Calculated properties

crystal, symmetry, functional, ionisation energy [eV]
Ga24Si5CO48 (101) surface, "P2/m, #10", r²SCAN, 7.75